Simulation summary

- HfTiInC (space group No. 164): r²SCAN calculated electronic band gap 0.00 eV